Simulation summary

the cesium sodium titanium fluoride Cs2NaTi3F12 (space group #166) was studied in r²SCAN+U, where its Ti atomic magnetic moment μ(Ti) equals 0.70 Bohr magnetons.
the calcium yttrium sulfide CaY6S8 (space group #225) was studied in HSE, where its computed electronic band gap equals 0.00 eV.
Sc3AgZn8 intermetallic (space group #156) was studied in r²SCAN, where its unscreened plasma energy of the conduction electrons equals 2.85 eV, its minimum unscreened ħω_p over polarizations equals 2.35 eV, its first (lowest) plasmon energy equals 12.85 eV, its quasi-static Q_LSPR (−ε1/ε2) at 633 nm equals 0.50, its total solar absorptance of an opaque surface equals 38 % and its visible light transmission (VLT) through a 10 nm film equals 28 %.
the zinc molybdenum oxide ZnMo2O7 (space group #4) was studied in r²SCAN, where its electron eff. mass (2° off the (100) normal) equals 7.2 m_0, its electron mass parallel to the b-axis equals 8.8 m_0 and its conduction-band effective mass at 2° from the c axis equals 32 m_0.
Within r²SCAN, Ti5Ir4Pd (space group P4/mmm) is found to have a principal EFG component Vzz at the Pd site of 2.86 ×10²¹ V/m², a (Vxx − Vyy)/Vzz at the Pd site of 0.00, a Pd NQCC (absolute value) of 45.7 MHz and a max. NQR freq. (Pd) of 13.7 MHz.
C14H17ClN2 (space group P-1) was studied in r²SCAN+rVV10, where its C44 equals 4.0 GPa, its C55 equals 7.6 GPa, its C66 equals 8.6 GPa, its C14 equals -0.5 GPa, its C15 equals -2.0 GPa and its C16 equals -0.3 GPa.
Within r²SCAN, MgTi4Ru5 (space group P4/mmm) (remark: metallic, and in good metals electrons carry most of the heat) is found to have a Pugh ratio (K/G) of 1.96, a longitudinal sound velocity of 6.30 km s⁻¹, a transverse wave speed cT of 3.47 km s⁻¹, a Debye velocity of 3.87 km s⁻¹, a Debye temperature of 472 K and a κL,min of 1.2 W/(m·K).
BaRhAuBi2 intermetallic (space group #11) was studied in r²SCAN+rVV10, where its N(EF) including spin-orbit coupling equals 0.45 per eV per atom.